Computed values

tetragonal ZrO₂, point defect Rh_Zr | r2SCAN with HSE06 band edges (remark: such peaks were too low in GaN) | emission peak if radiative (electron capture at charge 0) 2.10 eV